DFT results

Crystal, Space group, Functional, Remark, Wavenumber of the lowest-lying optical phonon at the Brillouin zone centre (negative if imaginary) [cm⁻¹]
C6H8F4Hg2N2, P-1, rVV10, -, 39.99
IrPtNi2Si5, Imm2, SevenNet-l3i5 (machine-learned potential), -, 33.18
EuNiGa6, P4/mmm, DFT (r2SCAN), -, 63.60
HfIr6Sn, P4/mmm, PET-OMat-S (machine-learned potential), -, 80.34
VCrRh10, Imm2, SevenNet-0 (machine-learned potential), -, 88.51
HfSn3S4Te4, C2, MACE-MPA-0 (machine-learned potential), -, 38.19
RhSn2, Fm-3m, MACE-MPA-0 (machine-learned potential), -, 125.4
C10H24Cu2N4O8, P-1, CHGNet 0.3.0+D3(BJ) (machine-learned potential), not the ground state, 44.31
CrCoAl, I4mm, MACE-MPA-0 (machine-learned potential), doubtful: it relaxed to a cell whose proportions differ from the given one's by over 8%, 196.3
NaSrCoH6, F-43m, DFT (PBEsol), -, 155.7
Zr5MnRh4, P4/mmm, PET-OMat-S (machine-learned potential), -, 35.87
MnRhCoGe, F-43m, PET-OMat-S (machine-learned potential), -, 188.5
Ti3Ni13, P-6m2, EAM (force field), -, 84.54
Sn3Si13, R3m, PET-OMat-S (machine-learned potential), -, 36.21
FeCo2Pb, Fm-3m, hybrid DFT (HSE06), -, 123.9
MgAuZn2Ge, I4mm, PET-OMat-S (machine-learned potential), -, 66.65